Simulation summary

1. SrCaGaSn in Amm2: r2SCAN meta-GGA (remark: metallic, and in good metals electrons carry most of the heat) K/μ 1.33, longitudinal sound velocity v_L 4.22 km s⁻¹, transverse speed of sound 2.58 km s⁻¹, average speed of sound 2.85 km s⁻¹, Θ_D 271 K, theoretical minimum κ_L 0.53 W/m·K
2. Y2Rh4InGe3 in P-4m2: r2SCAN meta-GGA (remark: metallic, and in good metals electrons carry most of the heat) K/μ 4.50, longitudinal sound velocity v_L 4.72 km s⁻¹, transverse speed of sound 1.95 km s⁻¹, average speed of sound 2.21 km s⁻¹, Θ_D 250 K, theoretical minimum κ_L 0.69 W/m·K
3. cubic RhMgDy₄ in F4̄3m, no. 216: r2SCAN meta-GGA (remark: metallic, and in good metals electrons carry most of the heat) K/μ 2.28, longitudinal sound velocity v_L 3.33 km s⁻¹, transverse speed of sound 1.75 km s⁻¹, average speed of sound 1.96 km s⁻¹, Θ_D 195 K, theoretical minimum κ_L 0.43 W/m·K
4. hexagonal SnTi₄C₂S in P6̄m2, no. 187: r2SCAN meta-GGA (remark: metallic, and in good metals electrons carry most of the heat) K/μ 1.44, longitudinal sound velocity v_L 7.45 km s⁻¹, transverse speed of sound 4.48 km s⁻¹, average speed of sound 4.95 km s⁻¹, Θ_D 616 K, theoretical minimum κ_L 1.6 W/m·K
5. hexagonal Y₄AuC₂Bi in P6̄m2, no. 187: r2SCAN meta-GGA (remark: metallic, and in good metals electrons carry most of the heat) K/μ 1.92, longitudinal sound velocity v_L 4.42 km s⁻¹, transverse speed of sound 2.45 km s⁻¹, average speed of sound 2.73 km s⁻¹, Θ_D 291 K, theoretical minimum κ_L 0.67 W/m·K
6. hexagonal GaNi₃La₂ in P6₃/mmc, no. 194: r2SCAN meta-GGA (remark: metallic, and in good metals electrons carry most of the heat) K/μ 5.38, longitudinal sound velocity v_L 3.86 km s⁻¹, transverse speed of sound 1.49 km s⁻¹, average speed of sound 1.69 km s⁻¹, Θ_D 184 K, theoretical minimum κ_L 0.51 W/m·K
7. La5Si2As2 in Cmce: r²SCAN+rVV10 (remark: metallic, and in good metals electrons carry most of the heat) K/μ 2.28, longitudinal sound velocity v_L 4.18 km s⁻¹, transverse speed of sound 2.20 km s⁻¹, average speed of sound 2.46 km s⁻¹, Θ_D 242 K, theoretical minimum κ_L 0.52 W/m·K
8. Li2ZrF6 in C2/c: r2SCAN meta-GGA K/μ 1.98, longitudinal sound velocity v_L 5.65 km s⁻¹, transverse speed of sound 3.11 km s⁻¹, average speed of sound 3.46 km s⁻¹, Θ_D 476 K, theoretical minimum κ_L 1.4 W/m·K